Computed values

At the r2SCAN meta-GGA level, an O vacancy with added H near the interface of SiO2 on Si(001) (0.3 Å into the Si from interface 1) (remark: one site in one model; not checked against measurements) shows a passivation reaction energy (negative if exothermic) exchanging atoms with H2 molecules (Fermi level at mid-gap of Si) of 0.93 eV.

At the r2SCAN meta-GGA level, a vacancy on an O site with H incorporated, near the interface of Al2O3 on InAs(001) with In termination (0.4 Å into the amorphous Al2O3 from interface 1, the upper cation-terminated (001) face of InAs against Al2O3) (remark: one site in one model; includes a wider rearrangement of the stack; a lower structure may be missing; not checked against measurements) shows a passivation reaction energy (negative if exothermic) exchanging atoms with H2 molecules (Fermi level at mid-gap of InAs) of -0.42 eV.

At the HSE06 hybrid DFT level, an O vacancy with added 2 H near the interface of Al2O3 on 4H-SiC(0001) (0.8 Å into the amorphous Al2O3 from interface 1, the Si face, (0001), of 4H-SiC against Al2O3) (remark: one site in one model; includes a wider rearrangement of the stack; not checked against measurements) shows a passivation reaction energy (negative if exothermic) exchanging atoms with H2 molecules (Fermi level at mid-gap of 4H-SiC) of -0.50 eV.

At the HSE06 hybrid DFT level, W on Ga's site with added H near the interface of amorphous SiO2 on amorphous InGaZnO4 (0.3 Å into the amorphous InGaZnO4 from interface 1) (remark: one site in one model; the passivant doesn't stay bonded at the defect; an unsure charge correction; its depth differs with its charge; not checked against measurements) shows a passivation reaction energy (negative if exothermic) exchanging atoms with H2 molecules (Fermi level at mid-gap of amorphous InGaZnO4) of -1.82 eV.

At the HSE06 hybrid DFT level, Si on Ga's site with added H near the interface of Al2O3 on GaN(0001) (distance from interface 1 3.5 Å, within GaN, (0001) Ga-face in contact with Al2O3) (remark: one site in one model; the passivant doesn't stay bonded at the defect; its depth differs with its charge; not checked against measurements) shows a passivation reaction energy (negative if exothermic) exchanging atoms with H2 molecules (Fermi level at mid-gap of GaN) of 0.62 eV.